Computed values

crystal  space group  case  experiment  theory  total magnetic moment per atom [μB per atom]
CaZnVO$_4$  Imma  -  -  DFT-PBEsol  0.1
CoNi$_2$Cu  P4/mmm  keeping the CoPt$_2$Cu lattice  -  SCAN  0.8
Au$_2$NiIn  I4/mmm  keeping the Au$_2$AgIn lattice  -  DFT-PBEsol  0.0
L21 TiCo$_2$Ge  -  (110)-plane biaxial strain: +2%  unstrained TiCo2Ge (L2_1, Fm-3m): saturation moment per atom = 0.485 μB  SCAN  0.5
Pt$_3$Ni$_2$Cd  P4/mmm  -  -  DFT-PBEsol  0.3
TiVCo$_2$As$_2$  P$\bar{4}$m2  -  -  MS0  0.2
FeCr$_2$SnO$_6$  R3  -  -  DFT-PBEsol  0.2
PtNO$_2$F$_6$  Cmmm  under 4.5 GPa pressure  -  optPBE-vdW  0.1
Ti$_2$CoSi  F$\bar{4}$3m  -  -  WC  0.7
TaIrCo$_4$  F$\bar{4}$3m  -  -  r2SCAN+rVV10  1.2
Ta5Fe  P4/mmm  +1.2% biaxial strain in the (100) plane  -  r2SCAN+rVV10  0.1
TmBi$_2$O$_4$Br  P4/mmm  (001)-plane biaxial strain: +1.5%  -  PBEsol+U  0.2